Simulation summary

Crystal & System & Method & Remark & In 3d core-level binding energy shift relative to the In average in the defect-free film [eV] \\
\hline
amorphous 2:1:3 indium-gallium-zinc oxide & In atom (neighbours O at 2.07, 2.11, 2.12, 2.22 and 2.52 Å; nearest metal Zn at 3.02 Å; 3.57 Å from the defect) at an O vacancy (charge +2; the missing O was bonded to 3 In and 1 Zn; nearest metals In at 2.1 Å, In at 2.4 Å, In at 2.7 Å, Zn at 2.8 Å and Zn at 3.4 Å) & LAK ΔSCF on r2SCAN geometries & not checked against measurements; a learned potential made the glass; includes a lasting rearrangement of the glass; without the cell's charged background, about 0.2 eV higher per unit of positive charge & 0.47 \\